Calculated properties

AlOs (Pm-3m), antimony diffusing by the vacancy mechanism, substitutional on the Al site, paired with V_Al by PBEsol on r2SCAN geometries (remark: not checked against measurements; in the lowest pair an atom of Os has filled the Al vacancy and left its own site empty) → solute–vacancy binding enthalpy at 0 K (positive when the pair is bound) 0.42 eV
amorphous 2:3:1 indium-gallium-zinc oxide, In atom (bonded to 6 O at 2.07 to 2.40 Å), sample 4, generated by quenching, no defect introduced by HSE06 on r2SCAN geometries (remark: such values missed their lab check, which had only other elements; a learned potential made the glass) → QCC C_Q for In-115 268 MHz
monoclinic O2Zr (P21/c), defect pair of nitrogen at the oxygen position and niobium at the zirconium position, charge +1, spin 1/2, on the O site with 3 Zr at a mean 2.09 Å, about C1 symmetry, nucleus: Zr with 6 O at 2.06 to 2.25 Å and 1 N at 2.19 Å, 2.19 Å from the atom with the most spin by HSE06 (remark: not checked against measurements; this charge is never the stable one) → ⁹¹Zr quadrupole coupling constant C_Q -25.4 MHz, η 0.33
Co(0001) surface, no adsorbates or surface termination groups, reaction H2O → OH* + H* (dissociative adsorption), lateral cell area of 0.84 nm² by transition-state theory on r2SCAN+rVV10 (remark: this method missed its lab check on barriers) → log10 k (s⁻¹) for barrier crossing from the adsorbed state, 300 °C 7.5, log10 k (s⁻¹) for barrier crossing from the adsorbed state, 400 °C 8.3
hexagonal La2O3 (P-3m1), defect pair of fluorine at the oxygen position and a lanthanum vacancy defect, charge -3, spin 1/2, on the O site with 4 La at a mean 2.39 Å, about Cs symmetry, nucleus: La with 6 O at 2.38 to 2.73 Å and 1 F at 2.48 Å, with the most spin, mean of 2 alike by r2SCAN on HSE06 geometries (remark: hardly checked against measurements for such a metal; the orbital term is left out, and may be large; the isotropic part lacks core polarization) → ¹³⁹La Fermi contact hyperfine coupling -2.34 MHz, b(¹³⁹La) (A∥ = a_iso + 2b) 5.46 MHz
dicobalt hexacarbonyl tert-butylacetylene adsorbed on Si(100)-(2×1), with one F on each dimer atom, coverage 0.42 per nm², intact by r2SCAN+rVV10 → Bader charge on the adsorbate (net, positive for electron loss) 0.01 e, adsorption-induced change in vacuum level, ΔE_vac -0.56 eV
Si–N scission by H2O (aq, H3PO4-assisted) at corner SiH-NH of cage Si4(NH)6 (Si3N4 cluster model, H at other corners), associative pathway, 3 additional explicit waters, etchant concentration 1 mol/L by PBE0-D3(BJ)/SMD//B3LYP-D4 (remark: this method missed its lab check; rough, as its top isn't a saddle; ωB97M-V's Si-N barriers are far below those from measured etch rates) → largest free energy barrier at 25 °C measured from the reactants or any preceding minimum 15.5 kJ mol⁻¹, common logarithm of the transition-state theory (TST) rate per bond per second in 1 molar etchant at 25 °C 10.1
amorphous 2:1:1 indium-gallium-zinc oxide, O atom (bonded to 1 In, 1 Ga and 1 Zn; to 1 In, 2 Ga and 1 Zn without the defect; 2.37 Å from the defect) at an O vacancy (charge 0; the missing O was bonded to 1 In and 2 Ga; nearest metals Ga at 1.1 Å, Ga at 1.7 Å, In at 2.6 Å, In at 3.0 Å and Zn at 3.3 Å) by HSE06 on r2SCAN geometries (remark: such values missed their lab check; a learned potential made the glass) → ¹⁷O NMR quadrupolar coupling parameter C_Q 3.05 MHz
amorphous In-Zn oxide (In:Zn = 1:2), Zn atom (bonded to 4 O; 3.69 Å from the defect) at an O vacancy with one H 2.9 Å away (charge -1; as H on metal; the missing O was bonded to 4 Zn; the metals nearest to the vacant site are Zn at 1.5 Å, Zn at 1.6 Å, Zn at 1.8 Å, Zn at 2.3 Å and Zn at 3.2 Å) by r²SCAN (remark: not checked against measurements; a learned potential made the glass; it may ionize in a larger cell; metals trap two of the electrons, and in HSE06 such forms are almost never as stable as charge +1; without the cell's charged background, about 0.2 eV higher per unit of positive charge; with the core hole its sign may differ) → Zn 1s BE shift (initial state only) vs. mean Zn BE of the defect-free film 0.26 eV, initial-state Zn 1s core-level binding energy shift relative to the same atom in the defect-free structure -0.04 eV
hydrogenated amorphous carbon with 36 atomic percent hydrogen (simulated as C96H54), reaction C=C + HBr → C(Br)-CH of one molecule with one C=C bond, at one 1.34 Å bond picked as typical, with the attacked C bonded to 1 H and 2 C, and the double bond's other C to 3 C at angles of 113° and 127° to the bond by r2SCAN on r2SCAN+rVV10 geometries (remark: barely checked against measurements; the glass is a bond-switching model; probably about 0.2 eV too low, to judge by coupled cluster on molecules; the highest of 2 saddles) → saddle-point energy (isolated molecule + pristine glass taken as zero) 1.99 eV
AlSb(110) clean surface, neutral Te atom on Sb's site, lateral cell area of 1.61 nm² by r2SCAN+rVV10 (remark: the reference's carrier lies at the surface, so it depends on that one's depth) → bond-averaged d(Te–host) for Te in the surface atomic layer 2.70 Å, avg. Te-host bond length (Te in atomic layer 2) 2.74 Å, mean Te–host bond distance with Te in the 3rd atomic layer 2.77 Å, mean Te-host bond length, fourth atomic layer 2.76 Å, mean Te-host bond distance (Te in the 6th atomic layer) 2.75 Å
zinc-blende InSb (F-43m), interstitial Pd, with the pure elements as reservoirs by HSE06 (remark: an unsure finite-size correction; a lower state may be missing; a hybrid suits this metal reservoir poorly; not checked against measurements) → defect formation enthalpy with the Fermi energy at midgap 0.05 eV, stable charge state q at midgap E_F 0.00 e, formation energy in the 0 charge state with the Fermi level at the valence band maximum 0.05 eV
isolated W adatom on Cu(100) covered with 0.25 ML of C by r2SCAN+rVV10 (remark: this method missed its lab check on metal adatoms; the adatom is metastable, as it's lower once it enters or rearranges the surface; functionals disagree on its spin; the added element's arrangement is assumed) → E_ads (vs. isolated atom, negative = bound) -4.903 eV
reaction Rh(cyclo[CCH2CH2CHCHCH2CH2CH])(acac)* → Rh(acac)* + cyclo[CCH2CH2CHCHCH2CH2CH]* on Rh(100), acac: acetylacetonate by rev-vdW-DF2 (remark: a much lower path may exist; DFT didn't follow the whole path) → transition-state Rh–C bond length for the bond being broken 2.47 Å, transition-state imaginary-mode wavenumber with immobile slab atoms, sign dropped 109 cm⁻¹, net charge on the adsorbate at the saddle point (Bader partitioning) -0.71 e, zero-point energy correction to the forward activation energy -0.13 eV
fluorinated bixbyite-type In2O3(111) with a bridging F density of 3.4 nm⁻², recoil ejection of F from the surface, outermost F atom with 2 F-In bonds to the surface, 5.29 eV recoil along the outward surface normal, 1.78 nm² cell, 0 K, single trajectory by r2SCAN molecular dynamics (remark: the fragment may still share charge with the slab where its flight was stopped) → magnetization integrated over the atomic spheres of the F at 7.51 fs 0.00 μB, magnetization integrated over the atomic spheres of the F at 15.91 fs 0.00 μB, magnetization integrated over the atomic spheres of the F at 24.12 fs 0.00 μB, magnetization integrated over the atomic spheres of the F at 35.95 fs 0.25 μB, magnetization integrated over the atomic spheres of the F at 50 fs 0.40 μB, magnetization integrated over the atomic spheres of the F at 63.13 fs 0.46 μB
the gas-phase ligand exchange TaI5 + SiCl4 → TaClI4 + SiCl3I by ωB97X-D3(BJ) → d(Ta-I) for the reacting bond of reactant 1 2.61 Å, first-reactant Mayer bond order for the Ta–I bond that undergoes reaction 1.26, q(Ta) (Hirshfeld, reactant 1) 0.34 e, second reactant's reacting Si–Cl bond length 2.02 Å, Mayer bond index for the Si-Cl bond that reacts in the second reactant 1.25, Hirshfeld charge on Si in the second reactant 0.34 e
SiO2, recoiling Si atom, α-quartz structure, bonded to 4 O, 180-atom cell at 0 K, kicked about 3° off [11-20], 56° from pointing at a bonded neighbour, on a line that passes 0.3 Å from the Si atom 4.9 Å ahead by r2SCAN molecular dynamics → peak kinetic energy of the most energetic secondary recoil for a primary recoil of 11.9 eV 3.0 eV, peak kinetic energy of the most energetic secondary recoil for a primary recoil of 14.3 eV 2.7 eV, peak kinetic energy of the most energetic secondary recoil for a primary recoil of 17.2 eV 2.7 eV, peak kinetic energy of the most energetic secondary recoil for a primary recoil of 20.6 eV 2.6 eV, peak kinetic energy of the most energetic secondary recoil for a primary recoil of 24.8 eV 2.9 eV, peak kinetic energy of the most energetic secondary recoil for a primary recoil of 29.7 eV 3.6 eV
bare anatase TiO2(101), Si atom (in H2ISi; bonded to 2 H and I, and to O of the surface) of reacted SiH2I2 (split into H2ISi (on O and Ti) and I (on Ti)), coverage 0.86 per nm² by r2SCAN on r2SCAN+rVV10 geometries (remark: other products may be lower) → Bader atomic charge q(Si) in the electronic ground state 2.67 e, q_Bader(Si) with the core hole (hole charge included) 1.89 e, adsorbate Bader electron gain in the core-hole state (overstates charge transfer) 0.31
Mo_4 on clean IrO2(110), without surface reaction by PBEsol (remark: the same calculation in r2SCAN+rVV10 missed its lab check; may include a change of the surface itself; rests on an intact structure that is metastable against reacting with the surface; the thin slab distorts) → total energy difference, heaped or upright configuration minus flat-lying configuration 0.51 eV
SiTi (Pnma), diffusion of interstitial gallium, a > c > b by optB86b-vdW on r2SCAN geometries (remark: not checked against measurements) → migration energy along [010] 1.91 eV, barrier to long-range 3D migration 2.04 eV, formation energy of the highest transition state for Ga migration, referenced to bulk Ga 5.93 eV, ΔE (true interstitial − most stable form, on a host atom's site) 0.22 eV, migration barrier for purely interstitial diffusion, without occupying a host lattice site 1.69 eV
wurtzite OZn (P63mc), molybdenum at the zinc position, charge +3, spin 1/2, about Cs symmetry, nucleus: O with 1 Mo at 1.79 Å and 2 Zn at 2.13 to 2.14 Å, 1.79 Å from the atom with the most spin by HSE06 → ¹⁷O A_iso 3.65 MHz, electron–nuclear dipolar coupling constant T for ¹⁷O (A∥ = A_iso + 2T) 2.00 MHz, nuclear quadrupole coupling constant of ¹⁷O -0.72 MHz, η 0.66, site spin magnetisation (Voronoi-cell integration) -0.012 electrons, l = 0 projected spin population in the atom's PAW sphere -0.001 electrons
Si2CN4 (Aea2), Be on C's site by DD-RSH-CAM → PL band width W(300 K) for electron capture by the 0 state 0.66 eV
zinc-blende SZn, defect pair of aluminum at the zinc position and a zinc vacancy defect, lowest-energy structure on the migration pathway by r²SCAN (remark: not checked against measurements) → lowest eigenvalue of the elastic dipole tensor in charge state -1, with the Fermi level at the VBM (positive for lattice expansion) -4.7 eV, intermediate principal component of the defect elastic dipole in charge state -1, Fermi energy at the valence-band maximum, positive for a defect that expands the host -4.6 eV, largest eigenvalue of the defect force-dipole tensor at charge -1, with the Fermi level at the valence band edge (positive when the defect expands the lattice) -4.0 eV
aminated (001) surface of monoclinic HfO2 with 3.8 bridging NH2 and 3.8 bridging OH groups per nm², surface Hf atom (bonded to 6 O, and to O of the adsorbate; 1.6 Å below the adsorbate-free surface's top heavy atom) beside reacted atomic O (turned into H2NO (with NH2 from the slab, on Hf)), coverage 0.95 × 10¹⁴ cm⁻² by HSE06 ΔSCF on r2SCAN+rVV10 geometries (remark: its lab check passed, but had no case like this; the surface is metastable, as it has a lower form; its calibration, in a metal, may not carry over; other products may be lower; less sure for a transition metal in a compound) → Hf 4f7/2 BE (vs. E_vac of the adsorbate-free surface, one-point calibration to experiment) 20.78 eV
α-Al2O3, defect pair of carbon at the aluminum position and lanthanum at the aluminum position, charge 0, C1 symmetry, local vibrational mode: the 2nd highest of 3 by HSE06 at r2SCAN's lattice (remark: its lab check passed, but had no case like this) → harmonic vibrational wavenumber 1202 cm⁻¹
Al(C2H5)2(acac)* → Al(C2H5)2* + acac* step on the Al-terminated (100) facet of NiAl, acac: acetylacetonate by harmonic transition-state theory on optB88-vdW//rev-vdW-DF2 (remark: the same calculation in rev-vdW-DF2 missed its lab check on barriers; only an estimate, as no saddle converged) → log10(k_1/s⁻¹), forward step, T = 200 °C 3.0, log10(k_1/s⁻¹), forward step, T = 300 °C 5.0, log10(k_1/s⁻¹), forward step, T = 400 °C 6.4, log₁₀(k_−1/s⁻¹), reverse step, per site with θ = 1 for each reacting adsorbate, T = 300 °C 5.7, log10 of the reaction probability per incident gas molecule at 300 °C 0.0
the gas-phase silylation Cu(dmap)2 + Si2H6 → Cu(SiH3)(dmap) + SiH3OCH(CH2N(CH3)2)(CH3), dmap: 1-dimethylamino-2-propoxide by transition-state theory with Eckart tunneling on ωB97M-V//ωB97X-D3(BJ) (remark: not checked against measurements) → log10 of the fraction of collisions leading to reaction at 100 °C (high-pressure limit) -11.4, log10 of the fraction of collisions leading to reaction at 200 °C (high-pressure limit) -10.3, log10 of the fraction of collisions leading to reaction at 300 °C (high-pressure limit) -9.6, log10 of the fraction of collisions leading to reaction at 400 °C (high-pressure limit) -9.1
polar Pca2₁ HfO2 with cation-site fractions of 9.38% Sc and 9.38% V, zero stress, one Hf26Sc3V3O64 SQS supercell, coherent switching, oxygen moving across the cation planes, Pbcm pathway by r²SCAN (remark: the same calculation in r2SCAN+rVV10 missed its lab check; real films switch at far lower fields) → ideal coercive field from the steepest point of the switching energy profile, forward 16.1 MV/cm, backward-switching intrinsic E_c, from the steepest gradient of the energy–polarization path 15.0 MV/cm
Cl substituting for Si at the coincidence interface of B20 CoSi(001) with two sheets of graphene, interfacial area of 0.77 nm² per solute, 4:15 surface-cell matching, rotated 15°, strains of 0.8% and -3% applied to the graphene by r2SCAN+rVV10 (remark: not checked against measurements; an idealized interface, with no sites tried inside the graphene; r2SCAN probably overstates its magnetism; may not be fully relaxed; the host has moments that may be an artifact; the interface was relaxed in a higher electronic state) → E_FS^seg, bulk CoSi substitutional site to CoSi fracture surface (negative if bound) -5.29 eV
MoO2Cl2* dissociation into MoO2Cl* and Cl* on Si-terminated Mo3Si(110) with 11.8 preadsorbed O atoms per nm², lateral cell area: 1.35 nm² by harmonic transition-state theory on RPBE//rev-vdW-DF2 (remark: the surface itself rearranges; the layer rearranges into a higher form than its reference, and a lower one may exist; it may split as it lands; the layer has a lower arrangement that the search missed; the reactant is unbound in this method, so this means little) → log10(k_1/s⁻¹), forward step, T = 200 °C 4.3, log10(k_1/s⁻¹), forward step, T = 300 °C 5.7, log10(k_1/s⁻¹), forward step, T = 400 °C 6.6
2H-MoS2 (P63/mmc), defect pair of carbon at the sulfur position and phosphorus at the sulfur position, 2H polytype, at the measured lattice, charge -1, C3v symmetry, local vibrational mode: the 2nd highest of 2 by r²SCAN → harmonic vibrational wavenumber 538 cm⁻¹, ω_harm (¹²C → ¹³C at the defect's C) 522 cm⁻¹
aqueous reaction of water with the SiO2 model cluster Si(OH)3-OSi(OH)3 that breaks the Si–O bond, +6 explicit H2O, pure H2O, associative by ωB97M-V/SMD//B3LYP-D4 (remark: this method missed its lab check) → Gibbs free energy of the reactant complex relative to the separated reactants at 25 °C -10.3 kJ mol⁻¹, ΔG for forming the first intermediate, an adduct, from the separate reactants at 25 °C 40.1 kJ mol⁻¹, free energy of intermediate 2 (an adduct) with respect to the isolated reactants at 25 °C 66.4 kJ mol⁻¹, G_rel of the 3rd intermediate (adduct, T = 25 °C, zero at isolated reactants) 60.0 kJ mol⁻¹, product-complex free energy at 25 °C, referenced to the free reactants 12.6 kJ mol⁻¹